Simulation summary

TS1 for Hf–O cleavage by HF in the HfO2 cluster model Hf(OH)F2-OHf(OH)3 in aqueous solution, 3 further explicit waters, etchant at 1 mol/L, a path on which the metal first binds the new group; at this point: Hf-F forms and H transfer by ωB97M-V/SMD//B3LYP-D4 → Hf-O Wiberg bond order (bond to the leaving group) 0.47, intrinsic atomic orbital (IAO) charge on the Hf center 1.88 e, charge of the departing O atom in the intrinsic atomic orbital basis -0.82 e, WBI(Hf–F, forming) 0.04
TS3 for Hf–O cleavage by HF in the HfO2 cluster model Hf(OH)3-OHf(OH)3 in aqueous solution, 4 further explicit waters, etchant at 1 mol/L, a path on which the metal first binds the new group; at this point: Hf-O breaks by ωB97M-V/SMD//B3LYP-D4 → Hf-O Wiberg bond order (bond to the leaving group) 0.10, intrinsic atomic orbital (IAO) charge on the Hf center 1.79 e, charge of the departing O atom in the intrinsic atomic orbital basis -0.69 e
first transition state in the aqueous cleavage of the Hf-N bond of Hf(OH)3-NH2 (a cluster model of the oxidised surface of a nitride of Hf) by H2O2 (keeping its O-O bond), 3 further explicit waters, etchant at 1 mol/L, a path on which the metal first binds the new group; at this point: Hf-O forms by ωB97M-V/SMD//B3LYP-D4 → WBI(Hf–O, forming) 0.10